Computed values

Formula, Space group, System, Method, Power reflection coefficient at 589 nm [%], Optical constant n at 589 nm, Optical constant k at λ = 589 nm, Optical constant n at 193 nm, Optical constant k at λ = 193 nm
NiSbSn, R-3m, -, AM05, 63.34, 2.603, 3.927, 1.024, 2.407
Zn3Ge, Pmmn, on the lattice of Cu3Ge, r²SCAN, 86.39, 2.050, 7.137, 0.320, 2.317
TiP-type HfAs, -, "+3% biaxial strain in the (0001) plane, other dimensions held", PBEsol, 46.88, 2.696, 2.577, 1.757, 2.460
Fe3Ge, Pm-3n, -, mBEEF, 62.30, 3.534, 4.115, 1.963, 2.162